crystal	space group	method	average volume per atom [Å^3/atom]
HfPtAu2	P4/mmm, no. 123	r2SCAN	17.7